* one Ni atom on free-standing pristine monolayer 1T-HfS2: HSE06+rVV10 on r2SCAN+rVV10 geometries (remark: the same calculation in r2SCAN+rVV10 missed its lab check) binding energy at the most stable site, relative to the free atom (positive = bound) 3.34 eV, saddle-point energy for permeation relative to the free atom -0.71 eV
* one Y atom on suspended single-layer 1T-SnS2 with a closest-spaced pair of V_S, one per face: RPBE on r2SCAN+rVV10 geometries (remark: the same calculation in r2SCAN+rVV10 missed its lab check) binding energy at the most stable site, relative to the free atom (positive = bound) 7.08 eV, saddle-point energy for permeation relative to the free atom -4.72 eV, ΔE_min (ref. adatom on pristine sheet) -1.85 eV, transition-state energy of through-layer migration, adatom on the pristine layer as reference 0.51 eV